First-principles data

InLuRh in No. 62 | PBE | ΔH_f -0.71 eV per atom
NdO₄Ta in No. 36 | r²SCAN+rVV10 | ΔH_f -3.50 eV per atom
rock-salt AsIn | PBE | ΔH_f -0.04 eV per atom [experiment: AsIn (zincblende, F-43m): formation enthalpy = -57.7 kJ/mol (300 K)]
BaO₆SrTi₂ in No. 99 | r²SCAN | ΔH_f -3.42 eV per atom
Ga₃InTe₆ in No. 8 | r²SCAN | ΔH_f -0.40 eV per atom
BrCl₃Pb₂ in No. 26 | r²SCAN+rVV10 | ΔH_f -1.35 eV per atom
AuGa₄Pd in No. 166 | r²SCAN | ΔH_f -0.34 eV per atom
Cr4Mn5Sn2 in R-3m | PBEsol | ΔH_f 0.19 eV per atom
Li₃RhSi in No. 160 | r²SCAN+rVV10 | ΔH_f -0.44 eV per atom
ClMg₂N in No. 156 | r²SCAN | ΔH_f -1.37 eV per atom
CrNaO₃ in No. 62 | r²SCAN+U | ΔH_f -1.76 eV per atom
LuMg₂N₄Ta in No. 15 | r²SCAN | ΔH_f -1.48 eV per atom
CoRh₂Se₄ in No. 12 | r²SCAN+rVV10 | ΔH_f -0.44 eV per atom
AsTeY in No. 129 | r²SCAN+rVV10 | ΔH_f -1.34 eV per atom
NdZn in No. 63 | r²SCAN | ΔH_f -0.30 eV per atom
Mg6CdPb3 in P-3m1 | r²SCAN | ΔH_f -0.08 eV per atom
AgKSe in No. 129 | vdW-DF-cx | ΔH_f -0.66 eV per atom
As₃Co₈O₁₆ in No. 2 | r²SCAN+U | ΔH_f -1.35 eV per atom
HO₆U₂ in No. 12 | r²SCAN+U | ΔH_f -2.90 eV per atom
Li₃Pd in No. 225 | r²SCAN | ΔH_f -0.26 eV per atom
MnF2 in P42/nmc | r²SCAN+U | ΔH_f -2.93 eV per atom [experiment: MnF2 (P42/mnm): formation enthalpy = -803 kJ/mol, or -2.77 eV/atom (298 K)]
Cs₂O₂SSn in No. 63 | r²SCAN+rVV10 | ΔH_f -1.69 eV per atom
Na₃PS₄ in No. 215 | HSE06 | ΔH_f -0.98 eV per atom
Ag₂Br₅Li₂Rb in No. 5 | r²SCAN | ΔH_f -1.25 eV per atom